Computed values

BLYP predicts that monoclinic MgPbSn2Te4 (magnesium lead tin telluride) (P2/m, monoclinic) (remark: doubtful: it includes the strain energy of another functional's geometry) has a formation energy of -0.41 eV/atom.
WC gives monoclinic SrNb2O6 (strontium metaniobate) (C2/m, monoclinic) (remark: doubtful: it includes the strain energy of another functional's geometry) a formation energy of -2.92 eV/atom.
PET-MAD-S 1.6 (machine-learned potential) predicts that CsLuTeSe (R3m) has a formation energy of -1.76 eV/atom.
HSE predicts that Na3Sr2CaAsSb2 (Amm2) has a formation energy of -0.94 eV/atom.
BEEF-vdW predicts that rhombohedral Pb5S3Se2 (R-3m, rhombohedral) has a formation energy of -0.62 eV/atom.
SevenNet-0 (machine-learned potential) predicts that orthorhombic CsTlGeCl5Br (Imm2, orthorhombic) has a formation energy of -1.23 eV/atom.
PET-OMat-S (machine-learned potential) gives triclinic AgInGeTeS3 (P1, triclinic) a formation energy of -0.34 eV/atom.
HSE predicts that Ti3Pb (Cmcm) has a formation energy of -0.09 eV/atom.
TPSS gives rhombohedral ScTlS2 (scandium thallium sulfide) (R-3m, rhombohedral) (remark: doubtful: it includes the strain energy of another functional's geometry) a formation energy of -1.44 eV/atom.
In the lab, SrO (Fm-3m) shows a formation enthalpy of -141 kcal/mol (rock salt). r²SCAN+rVV10 predicts that rock-salt SrO (Fm-3m) has a formation energy of -3.05 eV/atom.
Experimentally, KAlO2 (Pbca) has a formation enthalpy of -1141 kJ/mol (298 K). r²SCAN gives hexagonal KAlO2 (potassium metaaluminate) (P63/mmc, hexagonal) a formation energy of -2.60 eV/atom.
AM05 gives hexagonal MnCuGa intermetallic (P63/mmc, hexagonal) (remark: doubtful: it includes the strain energy of another functional's geometry) a formation energy of -0.05 eV/atom.
r²SCAN+rVV10 gives rhombohedral Sr2GeI6 (R-3m, rhombohedral) (remark: doubtful: it includes the strain energy of another functional's geometry) a formation energy of -1.62 eV/atom.
PET-MAD-S 1.6 (machine-learned potential) gives cubic Zn2Sn intermetallic (Fm-3m, cubic) a formation energy of 0.15 eV/atom.
HSE gives trigonal Cs3BrI2 (P-3m1, trigonal) a formation energy of -1.82 eV/atom.
LDA predicts that orthorhombic Ti2RuMoN2 (titanium ruthenium molybdenum nitride) (Imm2, orthorhombic) (remark: doubtful: it includes the strain energy of another functional's geometry) has a formation energy of -1.02 eV/atom.
r²SCAN predicts that monoclinic TiVC (titanium vanadium carbide) (Cm, monoclinic) has a formation energy of -0.63 eV/atom.
HSE predicts that AgIn2AsS2 (I-4m2) (remark: doubtful: it includes the strain energy of another functional's geometry) has a formation energy of -0.46 eV/atom.
r²SCAN+D4 gives monoclinic In3Al3P5Bi (Cm, monoclinic) a formation energy of -0.38 eV/atom.
GGA-PBEsol predicts that rhombohedral CsB2NbO6 (R-3m, rhombohedral) has a formation energy of -2.54 eV/atom.
GGA-PBEsol predicts that triclinic In2SnTe5 (indium tin telluride) (P1, triclinic) has a formation energy of -0.14 eV/atom.
r²SCAN+rVV10 gives orthorhombic ZrW2Si6 (zirconium tungsten silicide) (C222, orthorhombic) a formation energy of -0.33 eV/atom.
HSE06+D3(BJ) predicts that monoclinic Nb2CP2 (C2/m, monoclinic) has a formation energy of -0.65 eV/atom.
PET-OMAD-S (machine-learned potential) gives SrMg5Sb4 (P-3m1) a formation energy of -0.57 eV/atom.